Calculated properties

## an interstitial O2 molecule in amorphous In2O3
HISS results
remark: a learned potential made the glass; not checked against measurements; it may sooner change its charge at most sites; a lower hop is often missed; one hop doesn't show how mobile it is; the sites that gave a value needn't be typical
standard deviation over sites beside voids of the lowest single-hop barrier (charge 0, O2 moves to another place): 1.25 eV

## intact O2 molecule in the interstitial space of amorphous In–Ga–Zn oxide (In/Ga/Zn = 3/2/1)
HSE06 (relaxed in HSE06) results
remark: a learned potential made the glass; not checked against measurements; it may sooner change its charge at most sites; a lower hop is often missed; one hop doesn't show how mobile it is; the sites that gave a value needn't be typical
standard deviation over sites beside voids of the lowest single-hop barrier (charge 0, O2 moves to another place): 0.30 eV